Simulation summary

rutile GeO2 in P42/mnm, As on Ge's site next to a vacancy of Ge, in its lowest form at each charge | HSE06 (remark: not checked against measurements) | change in formation energy at a hydrostatic volume change of -1.5% (charge -3, Fermi level at the valence band top): 136 meV | change in formation energy at a hydrostatic volume change of +1.5% (charge -3, Fermi level at the valence band top): -151 meV | change in formation energy at -2% biaxial strain in the (001) plane (charge -3, Fermi level at the valence band top): 359 meV | change in formation energy at +2% biaxial strain in the (001) plane (charge -3, Fermi level at the valence band top): -405 meV | change in formation energy at -1% strain under uniaxial stress along [100] in the most favourable orientation (charge -3, Fermi level at the valence band top): 70 meV | change in formation energy at +1% strain under uniaxial stress along [100] in the most favourable orientation (charge -3, Fermi level at the valence band top): -38 meV
4H-silicon carbide in P6_3mc, No. 186, point defect Mo_i, minimum-energy configuration at every charge state | HSE06 (remark: not checked against measurements) | change in formation energy at a hydrostatic volume change of -1.5% (charge 0): 309 meV | change in formation energy at a hydrostatic volume change of +1.5% (charge 0): -296 meV | change in formation energy at -2% biaxial strain in the (001) plane (charge 0): 1074 meV | change in formation energy at +2% biaxial strain in the (001) plane (charge 0): -998 meV | change in formation energy at -1% strain under uniaxial stress along [100] in the most favourable orientation (charge 0): 205 meV | change in formation energy at +1% strain under uniaxial stress along [100] in the most favourable orientation (charge 0): -205 meV
diamond cubic Si in Fd-3m, As on Si's site next to C on Si's site, in its lowest form at each charge | HSE06 (remark: the pair may not be bound) | change in formation energy at a hydrostatic volume change of -1.5% (charge 0): -153 meV | change in formation energy at a hydrostatic volume change of +1.5% (charge 0): 144 meV | change in formation energy at -2% biaxial strain in the (001) plane in the most favourable orientation (charge 0): -279 meV | change in formation energy at +2% biaxial strain in the (001) plane in the most favourable orientation (charge 0): 221 meV | change in formation energy at -1% strain under uniaxial stress along [110] in the most favourable orientation (charge 0): -115 meV | change in formation energy at +1% strain under uniaxial stress along [110] in the most favourable orientation (charge 0): -2 meV
bcc tantalum, point defect Ge_Ta | PBEsol (remark: this method missed its lab check) | change in formation energy at a hydrostatic volume change of -1.5%: -55 meV | change in formation energy at a hydrostatic volume change of +1.5%: 50 meV | change in formation energy at -2% biaxial strain in the (110) plane: -111 meV | change in formation energy at +2% biaxial strain in the (110) plane: 30 meV | change in formation energy at -1% strain under uniaxial stress along [100]: -15 meV | change in formation energy at +1% strain under uniaxial stress along [100]: 3 meV
nickel in Fm-3m, No. 225, point defect Pt_Ni | RPBE (remark: this method missed its lab check) | change in formation energy at a hydrostatic volume change of -1.5%: 100 meV | change in formation energy at a hydrostatic volume change of +1.5%: -93 meV | change in formation energy at -2% biaxial strain in the (111) plane: 205 meV | change in formation energy at +2% biaxial strain in the (111) plane: -162 meV | change in formation energy at -1% strain under uniaxial stress along [100]: 19 meV | change in formation energy at +1% strain under uniaxial stress along [100]: -18 meV
cubic Y2O3 in Ia-3, Ni on Y's site, in its lowest form at each charge | HSE06 (remark: not checked against measurements) | change in formation energy at a hydrostatic volume change of -1.5% (charge +1, Fermi level at the valence band top): -274 meV | change in formation energy at a hydrostatic volume change of +1.5% (charge +1, Fermi level at the valence band top): 258 meV | change in formation energy at -2% biaxial strain in the (001) plane in the most favourable orientation (charge +1, Fermi level at the valence band top): -347 meV | change in formation energy at +2% biaxial strain in the (001) plane in the most favourable orientation (charge +1, Fermi level at the valence band top): 399 meV | change in formation energy at -1% strain under uniaxial stress along [110] in the most favourable orientation (charge +1, Fermi level at the valence band top): -85 meV | change in formation energy at +1% strain under uniaxial stress along [110] in the most favourable orientation (charge +1, Fermi level at the valence band top): 62 meV
cubic diamond (carbon), point defect Ag_C, minimum-energy configuration at every charge state | HSE06 (remark: the spin is unsure) | change in formation energy at a hydrostatic volume change of -1.5% (charge +1, Fermi level at the valence band top): 589 meV | change in formation energy at a hydrostatic volume change of +1.5% (charge +1, Fermi level at the valence band top): -574 meV | change in formation energy at -2% biaxial strain in the (001) plane in the most favourable orientation (charge +1, Fermi level at the valence band top): 1457 meV | change in formation energy at +2% biaxial strain in the (001) plane in the most favourable orientation (charge +1, Fermi level at the valence band top): -1178 meV | change in formation energy at -1% strain under uniaxial stress along [110] in the most favourable orientation (charge +1, Fermi level at the valence band top): 326 meV | change in formation energy at +1% strain under uniaxial stress along [110] in the most favourable orientation (charge +1, Fermi level at the valence band top): -324 meV
monoclinic hafnium oxide, nearest-neighbor H_i–W_Hf pair, minimum-energy configuration at every charge state | HSE06 (remark: the supercell may bias an open shell's anisotropy; not checked against measurements) | change in formation energy at a hydrostatic volume change of -1.5% (charge -1, Fermi level at the valence band top): 65 meV | change in formation energy at a hydrostatic volume change of +1.5% (charge -1, Fermi level at the valence band top): -35 meV | change in formation energy at -2% biaxial strain in the (001) plane (charge -1, Fermi level at the valence band top): 236 meV | change in formation energy at +2% biaxial strain in the (001) plane (charge -1, Fermi level at the valence band top): -176 meV | change in formation energy at -1% strain under uniaxial stress along [100] (charge -1, Fermi level at the valence band top): 76 meV | change in formation energy at +1% strain under uniaxial stress along [100] (charge -1, Fermi level at the valence band top): -82 meV